DFT results

bixbyite In2O3 (Ia-3), Fe on In's site, S6-symmetric In site, charge +1, 4 unpaired electrons
functional: PBEsol
on-site force constant of Fe (softest direction): 8.0 eV/Å²
on-site force constant of Fe (intermediate direction): 18.1 eV/Å²
on-site force constant of Fe (stiffest direction): 22.0 eV/Å²